Computed values

Task: estimate the GGA-PBEsol result for Pb2CdSnS4 (P4mm, #99).
Answer: V/N 23.8 Å³/atom

Task: estimate the r²SCAN result for Ti3AlN (Pm-3m) (+3.6% uniaxial strain along [001]).
Answer: V/N 14.0 Å³/atom